PBEsol gives C on S's site next to a vacancy of W in 2H-WS2 (P63/mmc) (2H polytype, at the measured lattice, charge 0, C1 symmetry) a mean distance from C to 3 S neighbours (for the defect's C) of 1.802 Å.